diffusion of the pair of substitutional Mn and a vacancy on Al sites along the Σ3 (112)[1-10] symmetric tilt grain boundary in L12 Al3Sc by DFT-PBEsol (remark: not checked against measurements) -> defect segregation energy, E$_{seg}$, from the Al$_3$Sc bulk to the boundary (negative for attraction) -0.53 eV
a Ge dangling bond (backed by three Ge) near the interface of GeO2 on Ge(001), 1.5 Å into the Ge from interface 2, total charge 0, reaction: Ge• + H2O → Ge-OH + H by HISS + transition-state theory with a kT/h prefactor (remark: one path at one site in one model; more than one step, with one saddle converged; not checked against measurements) -> log10(k$_{forward}$ [s⁻¹]), ZPE included, at 125 °C -4.6, log10(k$_{forward}$ [s⁻¹]), ZPE included, at 400 °C 2.8
an extra O atom in amorphous Pd80Si20, in one cell, at the highest saddle of the easiest endless path, with nearby atoms Pd 2.13, Pd 2.15, Pd 2.24, Pd 2.24, Pd 2.61, Pd 2.64 Å away, without zero-point energy by PBEsol on rescaled r²SCAN geometries (remark: not checked against measurements; for H in metallic glasses such barriers are mostly above the measured ones; a learned potential made the glass) -> per-atom activation energy of the permeation coefficient with spin-triplet O$_2$ gas as the reference 0.66 eV, diffusion barrier 1.28 eV
clean anatase TiO$_2$(001) with adsorbed NH$_2$, adsorbed without dissociation, 0.78/nm² by rev-vdW-DF2//r²SCAN+rVV10 (remark: not checked against measurements; the real surface's reconstruction is left out; the surface is metastable, as it has a lower form; a bond of the surface opens) -> electronic adsorption energy ΔE$_{ads}$, exothermic negative -1.67 eV